DFT results

a shorted capacitor of polar (Pca21) HfO2 (111) between Ru(0001) electrodes (6 cation planes thick, hcp Ru strained to fit the film, abrupt single-domain model, polarization counted from cubic fluorite, with 1 O removed for each outermost cation at its top interface, polarized away from the top interface) was studied in PBEsol on r2SCAN+rVV10 geometries (remark: not checked against measurements; includes any change in the interface's reconstruction), where its reduction energy of the stoichiometric interface (relative to O2 at 0 K, uncorrected) equals 3.89 eV per O removed.
the short-circuited TaN(111)/Pca2_1-Hf0.5Zr0.5O2(001)/TaN(111) heterostructure with each electrode terminated by its Ta plane (8 cation planes thick, ordered alloy, rock-salt TaN strained to fit the film, abrupt single-domain model, polarization counted from cubic fluorite, with 1/2 O removed for each outermost cation at its top interface, polarized away from the top interface) was studied in PBEsol with a finer k-mesh on r2SCAN+rVV10 geometries (remark: not checked against measurements; an electrode reconstructed; an electrode reconstructed in the reference capacitor; includes any change in the interface's reconstruction), where its reduction energy of the stoichiometric interface (relative to O2 at 0 K, uncorrected) equals 4.88 eV per O removed.
the Pt(111)/Pca2_1-Hf0.5Zr0.5O2(111)/Pt(111) junction in short circuit (6 cation planes thick, ordered alloy, fcc Pt strained to fit the film, abrupt single-domain model, polarization counted from cubic fluorite, with 1/2 O removed for each outermost cation at its top interface, polarized toward the top interface) was studied in r2SCAN+rVV10 (remark: not checked against measurements; an electrode reconstructed; an electrode reconstructed in the reference capacitor; includes any change in the interface's reconstruction), where its reduction energy of the stoichiometric interface (relative to O2 at 0 K, uncorrected) equals 2.72 eV per O removed.
the short-circuited TiN(111)/Pca2_1-HfO2(001)/TiN(111) heterostructure with each electrode terminated by its Ti plane (8 cation planes thick, rock-salt TiN strained to fit the film, abrupt single-domain model, polarization counted from cubic fluorite, with 1 O removed for each outermost cation at its top interface, polarized away from the top interface) was studied in spin-polarized r2SCAN+rVV10 on geometries relaxed without spin (remark: not checked against measurements; an energy is sensitive to spin; includes any change in the interface's reconstruction), where its reduction energy of the stoichiometric interface (relative to O2 at 0 K, uncorrected) equals 5.72 eV per O removed.